Zr<sub>3</sub>SnO<sub>8</sub> (I-42m) by RPA@r2SCAN (remark: doubtful: the cell and its end members may not have kept one structure) → enthalpy of mixing ΔH<sub>mix</sub> from the P42/nmc end members ZrO<sub>2</sub> and SnO<sub>2</sub> -14.03 meV atom⁻¹
ZrSn<sub>3</sub>O<sub>8</sub> (I-42m) by DFT (r2SCAN) (remark: doubtful: the cell and its end members may not have kept one structure) → enthalpy of mixing ΔH<sub>mix</sub> from the P42/nmc end members ZrO<sub>2</sub> and SnO<sub>2</sub> -6.730 meV atom⁻¹